DFT results

| Compound | Theory | Remark | Transition-state energy relative to the separately adsorbed reactants [eV] |
|---|---|---|---|
| reaction Ru(Cp)* + H* → Ru* + CpH* on Ru(0001) | r2SCAN+rVV10//rev-vdW-DF2 | the same calculation in rev-vdW-DF2 missed its lab check; the saddle is only one stage's, and another may be higher; DFT didn't follow the whole path | 1.70 |
| the reaction H2O* + O* → 2 OH* on Rh(111) | rev-vdW-DF2 | this method missed its lab check; a lower minimum lies just before the saddle | 0.37 |
| SiI* + H* → HI* + Si* step on the Si-terminated (110) facet of Mo3Si | RPBE//rev-vdW-DF2 | the path may rise further; only an estimate, as no saddle converged | 1.58 |
| reaction of adsorbed TaI5 with adsorbed Si to form adsorbed TaI4 and adsorbed SiI on the Si-terminated (10-12) facet of TaSi2 | optB88-vdW//rev-vdW-DF2 | the same calculation in rev-vdW-DF2 missed its lab check; a lower path, on which other bonds change too, may exist; the barrier may be far too high, as the path may not begin at the reactant's lowest pose | 0.92 |